First-principles data

Calculations on a substitutional Al impurity at the Ge site (Al(Ge)) (next to 3 Ir and 6 Mg) in MgIrGe (space group P-62m) (1 in 9) with LDA (remark: doubtful: it includes the strain energy of another functional's geometry) yield a substitution energy E_sub of 0.13 eV.
With mBEEF, we obtain for a substitutional Si impurity at the Ga site (Si(Ga)) in GaAl2BAs4 (space group R3m) (1 in 4) (remark: doubtful) a substitution energy E_sub of 1.48 eV.
Calculations on O substituting for N in Ba2RhBiN (space group P4/mmm) (1 in 6) with SOGGA (remark: doubtful: it includes the strain energy of another functional's geometry) yield a substitution energy E_sub of -2.34 eV.
With OFR2, we obtain for Hf substituting for Zr in Zr2Ti2VN5 (space group R-3m) (1 in 8) (remark: doubtful: it includes the strain energy of another functional's geometry) a substitution energy E_sub of -0.19 eV.
Calculations on a substitutional Hg impurity at the Cd site (Hg(Cd)) in Mg3CdO4 (space group Cmmm) (1 in 4) with PBEsol yield a substitution energy E_sub of 2.08 eV.
Calculations on a substitutional Cu impurity at the Hg site (Cu(Hg)) (site 3 of 5) in CdHg5Te6 (space group P1) (1 in 10) with MACE-MPA-0 (machine-learned potential) yield a substitution energy E_sub of 0.18 eV.
With PBEsol, we obtain for a substitutional Cd impurity at the Al site (Cd(Al)) (next to 8 Al, 2 Cu and 2 Ti) in TiAgCuAl9 (space group P4mm) (1 in 36) a substitution energy E_sub of 0.41 eV.
With MACE-MPA-0 (machine-learned potential), we obtain for a substitutional Mg impurity at the Tl site (Mg(Tl)) in TlCuPSe3 (space group P21/c) (1 in 8) a substitution energy E_sub of -0.17 eV.
Calculations on a substitutional Cd impurity at the In site (Cd(In)) (site 4 of 5) in In5AlAs3Sb3 (space group Pm) (1 in 10) with PET-MAD-S 1.6 (machine-learned potential) yield a substitution energy E_sub of 0.58 eV.
Calculations on a substitutional In impurity at the Mg site (In(Mg)) (site 2 of 3) in Mg3Cd3Se2Te4 (space group P3m1) (1 in 9) with PET-MAD-S 1.6 (machine-learned potential) yield a substitution energy E_sub of 1.81 eV.
Calculations on a substitutional Sr impurity at the Ca site (Sr(Ca)) in BaCa (space group R-3m) (1 in 16) with PET-OMat-S (machine-learned potential) yield a substitution energy E_sub of -0.08 eV.
Calculations on a substitutional S impurity at the Te site (S(Te)) (site 2 of 5) in WMo3Se3Te5 (space group P1) (1 in 10) with PBEsol (remark: doubtful: it includes the strain energy of another functional's geometry) yield a substitution energy E_sub of -1.23 eV.